DFT results

compound & symmetry & functional & remark & E$_f$ [eV/atom] \\
\hline
Hf$_7$Ti$_5$N$_{16}$ & Pm & HSE06 & - & -1.6 \\
HfMnIrRh & F$\bar{4}$3m & MACE-MPA-0 (machine-learned potential) & - & -0.7 \\
PdIn$_3$ & Cmcm & SCAN & doubtful: it includes the strain energy of another functional's geometry & -0.3 \\
In2CuAu3Sn3 & P3m1 & PBEsol & - & -0.1 \\
Pd$_7$InSb$_2$ & I4/mmm & SOGGA & doubtful: it includes the strain energy of another functional's geometry & -0.4 \\
Sc5AlN6 & Cmmm & r²SCAN & - & -2.0 \\
Ta2IrAl3 & P63/mmc & PBEsol & - & -0.6 \\
KLiBr2 & Cmcm & PET-MAD-S 1.6 (machine-learned potential) & - & -2.0 \\
ZrCoC & P$\bar{6}$2m & SevenNet-0 (machine-learned potential) & - & -0.3 \\
Al$_5$GaPAs$_2$Sb$_3$ & Cm & MACE-MPA-0 (machine-learned potential) & - & -0.3 \\
InAlBAs3 & Pm & r²SCAN & - & -0.1 \\
Cd$_2$HgTe$_3$ & Cmc2$_1$ & HSE06 & - & -0.5 \\
Sr$_2$Bi$_3$ & Immm & PET-MAD-S 1.6 (machine-learned potential) & - & -0.9 \\
InGa$_2$As$_3$ & C222$_1$ & HSE06 & - & -0.4 \\
CsCuBi$_2$S$_4$ & Cmcm & PBEsol & - & -0.6 \\
Ga$_2$Al$_2$PAs$_3$ & Pmm2 & GAM & - & -0.1 \\
VCrFe & P4/nmm & PET-OMat-S (machine-learned potential) & - & -0.1 \\
Y3AuZn2Al3 & P-62m & BEEF-vdW & - & -0.6 \\
SnGeCSi5 & P222 & rSCAN & doubtful: it includes the strain energy of another functional's geometry & 0.3 \\
Ca$_2$MgAu & P4/mmm & r²SCAN & - & -0.5 \\
LuCuAs$_2$ & P4/nmm & vdW-DF & doubtful: it includes the strain energy of another functional's geometry & -0.6 \\
VIr8Ni2 & C2/m & HSE06 & doubtful: it includes the strain energy of another functional's geometry & -0.1 \\
La6HfSc2 & Immm & r²SCAN & - & 0.1 \\
Sc2V2GeSi & P4mm & PBEsol & - & -0.7 \\